DFT results

[optB88-vdW] Pd₂CoPtGe₄ in Pm: formation enthalpy = -0.37 eV/atom
[LDA] TiIrPd₂Si₄ in Pm (remark: doubtful: it includes the strain energy of another functional's geometry): formation enthalpy = -0.54 eV/atom
[MS2] Al₅GaN₆ in P4/mmm (remark: doubtful: it includes the strain energy of another functional's geometry): formation enthalpy = -1.11 eV/atom
[r²SCAN+D3(BJ)] Ga₄Se₃S in P3m1 (remark: doubtful: it includes the strain energy of another functional's geometry): formation enthalpy = -0.72 eV/atom
[r2SCAN] Al₄PSb₃ in Pmm2: formation enthalpy = -0.33 eV/atom
[PBEsol] Al₅P₃As₂ in Imm2: formation enthalpy = -0.52 eV/atom
[PBE+U] SrFe₂Ge₂O₇ in Cmcm: formation enthalpy = -2.19 eV/atom
[PBE] Cr2AlSbSe6 in R3 (remark: doubtful: it includes the strain energy of another functional's geometry): formation enthalpy = -0.54 eV/atom
[PET-OMat-S (machine-learned potential)] TiMo2 in I4/mmm: formation enthalpy = -0.15 eV/atom
[MACE-MPA-0 (machine-learned potential)] IrPd₂NiSi₄ in Pm: formation enthalpy = -0.56 eV/atom
[PBE] Co₂Ag₂In₃Al₃ in Pm (remark: doubtful: it includes the strain energy of another functional's geometry): formation enthalpy = -0.10 eV/atom
[PBE] MgSiO₃ (magnesium metasilicate) in Imm2, started as Imm2 (remark: doubtful: it includes the strain energy of another functional's geometry): formation enthalpy = -2.54 eV/atom [experiment: MgSiO3 (I): formation enthalpy = -1548.9 kJ/mol (298.15 K, HF solution calorimetry)]
[LDA] MoSnSe₄ in P-6m2 (remark: doubtful: it includes the strain energy of another functional's geometry): formation enthalpy = -0.29 eV/atom
[MACE-MPA-0 (machine-learned potential)] ThB₂C in R-3m: formation enthalpy = -0.57 eV/atom
[MACE-MPA-0 (machine-learned potential)] NiMnSb in I-4m2 (remark: not the ground state): formation enthalpy = -0.23 eV/atom
[vdW-DF-cx] YInO₃ (yttrium indium oxide) in R32: formation enthalpy = -2.73 eV/atom
[PBE] AlInP₂ in P3m1 (remark: doubtful: it includes the strain energy of another functional's geometry): formation enthalpy = -0.20 eV/atom
[PBE] TiIr3O8 in Cmmm: formation enthalpy = -1.33 eV/atom
[PET-MAD-S 1.6 (machine-learned potential)] InGa₂B₃N₆ in P3m1: formation enthalpy = -0.35 eV/atom
[r2SCAN] LiAuSb in P-43m: formation enthalpy = -0.27 eV/atom
[r2SCAN] Mo₂S₃Se in P3m1 (remark: doubtful: it includes the strain energy of another functional's geometry): formation enthalpy = -0.91 eV/atom
[r²SCAN+D3(BJ)] HgSnF₆ in P4/mmm: formation enthalpy = -2.08 eV/atom
[PBEsol] ScCoBC in P4mm: formation enthalpy = -0.31 eV/atom
[PBEsol] CuIn₂SnO₆ in P-6m2: formation enthalpy = -1.32 eV/atom